| Crystal | Space group | Theory | Result |
|---|---|---|---|
| CoRuO4 | P21/c | r2SCAN+U shifted to the HSE06 gap | n∞ 3.52; high-frequency dielectric constant ε∞ 12.4; 589 nm refractive index 4.43; double refraction at long wavelengths 0.059; Δn at 589 nm 0.514; photon energy hν at the 1 per micron onset of direct absorption 1.70 eV |
| KCoCdH6 | P312, No. 149 | r2SCAN shifted to the HSE06 gap | n∞ 1.84; high-frequency dielectric constant ε∞ 3.39; 589 nm refractive index 1.88; double refraction at long wavelengths 0.159; Δn at 589 nm 0.180; Abbe coefficient 29 |
| NaYMgCl6 | P-31c, No. 163 | r2SCAN+rVV10 shifted to the HSE06 gap | n∞ 1.70; high-frequency dielectric constant ε∞ 2.89; 589 nm refractive index 1.72; double refraction at long wavelengths 0.023; Δn at 589 nm 0.025; Abbe coefficient 45 |
| ZnMnO3 | R-3, No. 148 | r2SCAN+U shifted to the HSE06 gap | n∞ 2.42; high-frequency dielectric constant ε∞ 5.84; 589 nm refractive index 2.56; double refraction at long wavelengths 0.091; Δn at 589 nm 0.107; Abbe coefficient 13 |
| hexagonal perovskite Ba5Nb4O15 | - | r2SCAN shifted to the HSE06 gap | n∞ 2.13; high-frequency dielectric constant ε∞ 4.54; 589 nm refractive index 2.19; double refraction at long wavelengths 0.098; Δn at 589 nm 0.107; Abbe coefficient 28 |
| NaTaOCl4 | C2, No. 5 | r2SCAN+rVV10 shifted to the HSE06 gap | n∞ 1.95; high-frequency dielectric constant ε∞ 3.79; 589 nm refractive index 2.02; double refraction at long wavelengths 0.056; Δn at 589 nm 0.065; Abbe coefficient 18 |
| Cs2PtU3O12 | R-3m, No. 166 | r2SCAN shifted to the HSE06 gap | n∞ 2.12; high-frequency dielectric constant ε∞ 4.49; 589 nm refractive index 2.21; double refraction at long wavelengths 0.089; Δn at 589 nm 0.102; Abbe coefficient 16 |
| TlBaMnCl5 | C2/c | r2SCAN+U+rVV10 shifted to the HSE06 gap | n∞ 1.72; high-frequency dielectric constant ε∞ 2.96; 589 nm refractive index 1.75; double refraction at long wavelengths 0.053; Δn at 589 nm 0.059; Abbe coefficient 33 |
| K2Ag2GeBr6 | C2/m, No. 12 | r2SCAN+rVV10 shifted to the HSE06 gap | n∞ 2.06; high-frequency dielectric constant ε∞ 4.23; 589 nm refractive index 2.18; double refraction at long wavelengths 0.101; Δn at 589 nm 0.123; Abbe coefficient 9.2 |
| Ag2ZnSeBr2 | Cmc2_1, No. 36 | r2SCAN+rVV10 shifted to the HSE06 gap | n∞ 2.17; high-frequency dielectric constant ε∞ 4.70; 589 nm refractive index 2.29; double refraction at long wavelengths 0.084; Δn at 589 nm 0.109; photon energy hν at the 1 per micron onset of direct absorption 2.51 eV |
| LiAgPdBr6 | P-31c, No. 163 | r2SCAN+rVV10 shifted to the HSE06 gap | n∞ 3.11; high-frequency dielectric constant ε∞ 9.66; 589 nm refractive index 2.31; double refraction at long wavelengths 0.082; Δn at 589 nm 0.373; photon energy hν at the 1 per micron onset of direct absorption 1.34 eV |
| FrMgBr3 | P63/mmc | r2SCAN+rVV10 shifted to the HSE06 gap | n∞ 1.80; high-frequency dielectric constant ε∞ 3.23; 589 nm refractive index 1.83; double refraction at long wavelengths 0.002; Δn at 589 nm 0.002; Abbe coefficient 39 |
| Sc2Te3 | R-3m, No. 166 | r2SCAN+rVV10 shifted to the HSE06 gap | n∞ 3.17; high-frequency dielectric constant ε∞ 10.0; 589 nm refractive index 4.18; double refraction at long wavelengths 0.257; Δn at 589 nm 0.548; photon energy hν at the 1 per micron onset of direct absorption 1.91 eV |
| Sr3ScRhO6 | R-3c | r2SCAN shifted to the HSE06 gap | n∞ 2.05; high-frequency dielectric constant ε∞ 4.19; 589 nm refractive index 2.09; double refraction at long wavelengths 0.148; Δn at 589 nm 0.167; Abbe coefficient 31 |
| C12H13N3O5 | P-1, No. 2 | r2SCAN+rVV10 shifted to the HSE06 gap | n∞ 1.79; high-frequency dielectric constant ε∞ 3.22; 589 nm refractive index 1.85; double refraction at long wavelengths 0.488; Δn at 589 nm 0.572; Abbe coefficient 18 |
| FrMnBr3 | P6_3/mmc, No. 194 | r2SCAN+U+rVV10 shifted to the HSE06 gap | n∞ 1.86; high-frequency dielectric constant ε∞ 3.44; 589 nm refractive index 1.89; double refraction at long wavelengths 0.018; Δn at 589 nm 0.020; Abbe coefficient 32 |
| AgInAl4Te8 | C2, No. 5 | r2SCAN+rVV10 shifted to the HSE06 gap | n∞ 2.78; high-frequency dielectric constant ε∞ 7.74; 589 nm refractive index 3.14; double refraction at long wavelengths 0.025; Δn at 589 nm 0.068; photon energy hν at the 1 per micron onset of direct absorption 1.84 eV |
| MnGa2I4Br4 | C2/m, No. 12 | r2SCAN+U+rVV10 shifted to the HSE06 gap | n∞ 1.99; high-frequency dielectric constant ε∞ 3.96; 589 nm refractive index 2.06; double refraction at long wavelengths 0.164; Δn at 589 nm 0.199; Abbe coefficient 19 |
| CsPCl4 | C2/m, No. 12 | r2SCAN+rVV10 shifted to the HSE06 gap | n∞ 1.75; high-frequency dielectric constant ε∞ 3.06; 589 nm refractive index 1.79; double refraction at long wavelengths 0.075; Δn at 589 nm 0.089; Abbe coefficient 24 |
| Sr4RhNbO8 | Cmmm, No. 65 | r2SCAN shifted to the HSE06 gap | n∞ 2.10; high-frequency dielectric constant ε∞ 4.42; 589 nm refractive index 2.17; double refraction at long wavelengths 0.051; Δn at 589 nm 0.070; Abbe coefficient 23 |
| Ra2HOAt | C2/m, No. 12 | r2SCAN shifted to the HSE06 gap+SOC | n∞ 2.02; high-frequency dielectric constant ε∞ 4.08; 589 nm refractive index 2.10; double refraction at long wavelengths 0.034; Δn at 589 nm 0.039; Abbe coefficient 17 |
| Cs2CuCdCl6 | I4/mmm, No. 139 | r2SCAN+rVV10 shifted to the HSE06 gap | n∞ 1.89; high-frequency dielectric constant ε∞ 3.59; 589 nm refractive index 2.02; double refraction at long wavelengths 0.127; Δn at 589 nm 0.215; photon energy hν at the 1 per micron onset of direct absorption 2.53 eV |
| La3InO6 | Cmc2_1, No. 36 | r2SCAN shifted to the HSE06 gap | n∞ 1.99; high-frequency dielectric constant ε∞ 3.95; 589 nm refractive index 2.03; double refraction at long wavelengths 0.051; Δn at 589 nm 0.057; Abbe coefficient 33 |
| Li2LaNpO6 | R-3, No. 148 | r2SCAN shifted to the HSE06 gap | n∞ 2.06; high-frequency dielectric constant ε∞ 4.24; 589 nm refractive index 2.13; double refraction at long wavelengths 0.002; Δn at 589 nm 0.005; Abbe coefficient 19 |